DFT results

| compound | symmetry | system | method | remark | A<sub>iso</sub>(¹H) [MHz] | axial component b of the ¹H hyperfine tensor (with A∥ = a + 2b) [MHz] | atomic spin population (Voronoi partitioning) [electrons] |
|---|---|---|---|---|---|---|---|
| AlN | - | zinc-hydrogen pair (Zn<sub>Al</sub>–H<sub>i</sub>), charge -1, spin 1/2, about Cs symmetry, nucleus: H with 3 Al at 1.96 to 2.05 Å and 3 N at 2.07 to 2.14 Å, part of the defect and with the most spin | r²SCAN on HSE06 geometries | this charge is never the stable one | 1136 | 1.37 | 0.524 |
| 4H-SiC | P6<sub>3</sub>mc, No. 186 | beryllium-hydrogen pair (Be<sub>Si</sub>–H<sub>i</sub>), 4H polytype, charge 0, spin 1/2, on the quasi-cubic site of Si, about C1 symmetry, nucleus: H with 1 C at 1.08 Å, part of the defect, 2.45 Å from the atom with the most spin | PBEsol on HSE06 geometries | - | -0.35 | 1.37 | 0.004 |
| hexagonal La<sub>2</sub>O<sub>3</sub> | P-3m1, No. 164 | aluminum-hydrogen pair (Al<sub>La</sub>–H<sub>i</sub>), charge 0, spin 1/2, about C1 symmetry, nucleus: H with 1 O at 0.98 Å and 3 La at 2.69 to 2.92 Å, part of the defect, 2.69 Å from the atom with the most spin | PBEsol on HSE06 geometries | this charge is never the stable one; the cell is far too small for this state | 0.20 | 0.73 | 0.003 |
| MgO | Fm-3m | Na on Mg's site next to interstitial H, charge -1, spin 1/2, about C3v symmetry, nucleus: H with 1 Na at 1.84 Å, 3 Mg at 1.86 Å and 4 O at 1.95 to 2.00 Å, part of the defect and with the most spin | r²SCAN on HSE06 geometries | this charge is never the stable one | 1252 | -0.15 | 0.521 |